| Formula | Case | Theory | Remark | Result |
|---|---|---|---|---|
| calcium-doped HfO₂ in the polar Pca2_1 phase, Ca on 3.12% of cation sites with compensating V_O on 1.56% of O sites | biaxially strained (0%) (001) film, one Hf₃₁CaO₆₃ special quasi-random supercell, monodomain state, direction 1 the long axis and direction 3 the polar axis, with P measured from fluorite | r²SCAN+rVV10 | not checked against measurements | elastic constant C44 93 GPa; elastic constant C55 90 GPa; elastic constant C66 128 GPa |
| adsorbed H₂S on Si(111):CH₃ with every surface Si site bearing one CH₃ | 0.87 intact molecules per nm² | ωB97M-V//r²SCAN+rVV10 | not checked against measurements | energy of adsorption, negative when adsorption is favorable -0.14 eV |
| am-InGaZnO₄ | In atom (bonded to 5 O; 2.69 Å from the defect) at interstitial H (charge +1; as a hydroxyl; nearest metals Ga at 2.5 Å, In at 2.7 Å, In at 2.8 Å, Ga at 3.1 Å and In at 3.1 Å) | HSE06 on r²SCAN geometries | such values missed their lab check, which had only other elements; a learned potential made the glass | QCC C_Q for In-115 -158 MHz |
| gaseous WH2F4⁻ | doublet, anion of: tetrafluorodihydridotungsten | ωB97X-D3(BJ) | - | angle between two W–H bonds 64 deg |